First-principles data

zinc-blende AsGa, Ga_As–Ga_As center, q = 0, S = 1, approx. Cs point group; DD-PBE0 on HSE06 geometries (remark: the ground state is unsure); total spin population on the As atoms: 0.81 electrons; total spin population on the Ga atoms: 1.19 electrons
4H-SiC in P63mc, As on Si's site next to Mg on Si's site, 4H polytype, charge 0, spin 1/2, on the quasi-cubic site of Si and the quasi-cubic site of Si, about C1 symmetry; PBEsol on HSE06 geometries; total spin population on the As atoms: 0.00 electrons; total spin population on the C atoms: 0.88 electrons; total spin population on the Mg atoms: 0.04 electrons; total spin population on the Si atoms: 0.07 electrons
diamond cubic Si, Se_Si–As_Si center, 0 charge state, S = 1/2, near-C3v symmetry; DFT-HSE06 (remark: probably depends on the cell's size); total spin population on the As atoms: 0.01 electrons; total spin population on the Se atoms: 0.02 electrons; total spin population on the Si atoms: 0.97 electrons